Simulation summary

According to harmonic transition-state theory on RPBE//rev-vdW-DF2, cleavage of hydrogen from surface-bound CH₃CHCH, with CH₂CHCH and H both staying adsorbed, on C54-TiSi₂(111) terminated by silicon has a log10 of the forward rate constant in s⁻¹ at 200 °C of -1.3, a log10 of the forward rate constant in s⁻¹ at 300 °C of 1.1, a log10 of the forward rate constant in s⁻¹ at 400 °C of 2.8 and a log10 of the reverse rate coefficient in s⁻¹ per surface site at 300 °C, for unit coverages of the reacting species of 3.8.
According to harmonic transition-state theory on RPBE//rev-vdW-DF2, the dissociation of adsorbed CH₃CH₂CHC into adsorbed CH₂CH₂CHC and H on Rh(211) has a log10 of the forward rate constant in s⁻¹ at 200 °C of 5.5, a log10 of the forward rate constant in s⁻¹ at 300 °C of 6.6, a log10 of the forward rate constant in s⁻¹ at 400 °C of 7.4 and a log10 of the reverse rate coefficient in s⁻¹ per surface site at 300 °C, for unit coverages of the reacting species of 7.7.
At the harmonic transition-state theory on r2SCAN+rVV10//rev-vdW-DF2 level, decomposition of adsorbed MoH(CO)₃ to adsorbed MoH(CO)₂ and adsorbed CO on the Mo(110) surface (remark: the same calculation in rev-vdW-DF2 missed its lab check on barriers) shows a log10 of the forward rate constant in s⁻¹ at 200 °C of 10.7, a log10 of the forward rate constant in s⁻¹ at 300 °C of 11.0, a log10 of the forward rate constant in s⁻¹ at 400 °C of 11.2 and a log10 of the reverse rate coefficient in s⁻¹ per surface site at 300 °C, for unit coverages of the reacting species of 8.9.
According to harmonic transition-state theory on RPBE//rev-vdW-DF2, the reaction N2H4* → 2 NH2* on N-terminated ε-TaN(10-11) has a log10 of the forward rate constant in s⁻¹ at 200 °C of 11.0, a log10 of the forward rate constant in s⁻¹ at 300 °C of 11.5, a log10 of the forward rate constant in s⁻¹ at 400 °C of 11.8, a log10 of the reverse rate coefficient in s⁻¹ per surface site at 300 °C, for unit coverages of the reacting species of -22.2 and a log10 of the reaction probability per incident gas molecule at 300 °C of 0.0.
At the harmonic transition-state theory on rev-vdW-DF2 level, the step in which adsorbed CCHCHCCCHO and adsorbed O react to give adsorbed CCHCHCCCO and adsorbed OH on Ir(211) (remark: this method missed its lab check on barriers) shows a lg(k_f/s⁻¹) at 200 °C, site-normalised, unit coverages of -3.3, a lg(k_f/s⁻¹) at 300 °C, site-normalised, unit coverages of -0.5, a lg(k_f/s⁻¹) at 400 °C, site-normalised, unit coverages of 1.5 and a log10 of the reverse rate coefficient in s⁻¹ per surface site at 300 °C, for unit coverages of the reacting species of 0.1.
At the harmonic transition-state theory on optB88-vdW//rev-vdW-DF2 level, the reaction CHOH* → HCO* + H* on Ru(10-11) (remark: the same calculation in rev-vdW-DF2 missed its lab check on barriers) shows a log10 of the forward rate constant in s⁻¹ at 200 °C of 8.0, a log10 of the forward rate constant in s⁻¹ at 300 °C of 8.9, a log10 of the forward rate constant in s⁻¹ at 400 °C of 9.6 and a log10 of the reverse rate coefficient in s⁻¹ per surface site at 300 °C, for unit coverages of the reacting species of -0.6.
According to harmonic transition-state theory on RPBE//rev-vdW-DF2, the reaction TiCpCl3* + Al(CH3)3* → Al(CH3)3Cl* + TiCpCl2* on Al-terminated γ-TiAl(110) (remark: may include the slab's own magnetism; only an estimate, as no saddle converged) has a lg(k_f/s⁻¹) at 200 °C, site-normalised, unit coverages of 1.6, a lg(k_f/s⁻¹) at 300 °C, site-normalised, unit coverages of 3.2, a lg(k_f/s⁻¹) at 400 °C, site-normalised, unit coverages of 4.4 and a log10 of the reverse rate coefficient in s⁻¹ per surface site at 300 °C, for unit coverages of the reacting species of 0.3.
At the harmonic transition-state theory on rev-vdW-DF2 level, Al(CH₂CHCH₂)(CH₃)* → Al(CH₃)* + CH₂CHCH₂* on Al/Rh-terminated RhAl(110) (remark: this method missed its lab check on barriers) shows a log10 of the forward rate constant in s⁻¹ at 200 °C of 11.4, a log10 of the forward rate constant in s⁻¹ at 300 °C of 11.6, a log10 of the forward rate constant in s⁻¹ at 400 °C of 11.8 and a log10 of the reverse rate coefficient in s⁻¹ per surface site at 300 °C, for unit coverages of the reacting species of 6.7.
At the harmonic transition-state theory on r2SCAN+rVV10//rev-vdW-DF2 level, AlH(CH₃)₂F(ads) → AlH(CH₃)₂(ads) + F(ads) on Al-terminated Al₃Ta(110) (remark: the same calculation in rev-vdW-DF2 missed its lab check on barriers) shows a log10 of the forward rate constant in s⁻¹ at 200 °C of 6.0, a log10 of the forward rate constant in s⁻¹ at 300 °C of 7.1, a log10 of the forward rate constant in s⁻¹ at 400 °C of 8.0 and a log10 of the reverse rate coefficient in s⁻¹ per surface site at 300 °C, for unit coverages of the reacting species of 9.3.
According to harmonic transition-state theory on rev-vdW-DF2, the elementary step SiI₂N(C(CH₃)(NCH₃))(CH₃)* → SiI₂* + Me-amd* over Si-terminated IrSi(011) in the b < a < c setting (Me-amd: N,N'-dimethylacetamidinate) (remark: this method missed its lab check on barriers) has a log10 of the forward rate constant in s⁻¹ at 200 °C of 6.5, a log10 of the forward rate constant in s⁻¹ at 300 °C of 7.4, a log10 of the forward rate constant in s⁻¹ at 400 °C of 8.1 and a log10 of the reverse rate coefficient in s⁻¹ per surface site at 300 °C, for unit coverages of the reacting species of 4.0.
At the harmonic transition-state theory on rev-vdW-DF2 level, the reaction Zn(C2H5)* + H* → Zn* + C2H6* on W(110) (remark: this method missed its lab check on barriers; a lower path, on which other bonds change too, may exist) shows a lg(k_f/s⁻¹) at 200 °C, site-normalised, unit coverages of -2.3, a lg(k_f/s⁻¹) at 300 °C, site-normalised, unit coverages of 0.4, a lg(k_f/s⁻¹) at 400 °C, site-normalised, unit coverages of 2.3 and a log10 of the reverse rate coefficient in s⁻¹ per surface site at 300 °C, for unit coverages of the reacting species of 1.2.
According to harmonic transition-state theory on r2SCAN+rVV10//rev-vdW-DF2, BHOC(CF₃)(CHC(CF₃)(O))* → hfac* + BH* on Cu(111) (hfac: hexafluoroacetylacetonate) (remark: the same calculation in rev-vdW-DF2 missed its lab check on barriers) has a log10 of the forward rate constant in s⁻¹ at 200 °C of -1.2, a log10 of the forward rate constant in s⁻¹ at 300 °C of 1.5, a log10 of the forward rate constant in s⁻¹ at 400 °C of 3.3 and a log10 of the reverse rate coefficient in s⁻¹ per surface site at 300 °C, for unit coverages of the reacting species of 8.5.
At the harmonic transition-state theory on rev-vdW-DF2 level, the formation of Al(N(CH₃)₂)* and Cl* from Al(N(CH₃)₂)Cl* on the Al₃Sc(111) surface terminated by aluminum and scandium (remark: this method missed its lab check on barriers) shows a log10 of the forward rate constant in s⁻¹ at 200 °C of 8.9, a log10 of the forward rate constant in s⁻¹ at 300 °C of 9.7, a log10 of the forward rate constant in s⁻¹ at 400 °C of 10.3 and a log10 of the reverse rate coefficient in s⁻¹ per surface site at 300 °C, for unit coverages of the reacting species of 11.0.
At the harmonic transition-state theory on r2SCAN+rVV10//rev-vdW-DF2 level, the reaction Mo(N(CH3)2)* + H* → Mo* + HN(CH3)2* on Si-terminated Mo5Si3(110) (remark: the same calculation in rev-vdW-DF2 missed its lab check on barriers; only an estimate, as no saddle converged) shows a lg(k_f/s⁻¹) at 200 °C, site-normalised, unit coverages of -5.7, a lg(k_f/s⁻¹) at 300 °C, site-normalised, unit coverages of -2.4, a lg(k_f/s⁻¹) at 400 °C, site-normalised, unit coverages of 0.0 and a log10 of the reverse rate coefficient in s⁻¹ per surface site at 300 °C, for unit coverages of the reacting species of 10.5.
According to harmonic transition-state theory on RPBE//rev-vdW-DF2, the dissociation of adsorbed CH₃N(CH₂)CH₃ into adsorbed CH₃N(CH)CH₃ and H on Co(0001) has a log10 of the forward rate constant in s⁻¹ at 200 °C of 7.5, a log10 of the forward rate constant in s⁻¹ at 300 °C of 8.5, a log10 of the forward rate constant in s⁻¹ at 400 °C of 9.2 and a log10 of the reverse rate coefficient in s⁻¹ per surface site at 300 °C, for unit coverages of the reacting species of 7.7.
At the harmonic transition-state theory on r2SCAN+rVV10//rev-vdW-DF2 level, *CH₃C(C)N → *CH₃CC + *N on the Al/Ni-terminated NiAl(110) facet (remark: the same calculation in rev-vdW-DF2 missed its lab check on barriers) shows a log10 of the forward rate constant in s⁻¹ at 200 °C of 0.6, a log10 of the forward rate constant in s⁻¹ at 300 °C of 2.9, a log10 of the forward rate constant in s⁻¹ at 400 °C of 4.6 and a log10 of the reverse rate coefficient in s⁻¹ per surface site at 300 °C, for unit coverages of the reacting species of 1.1.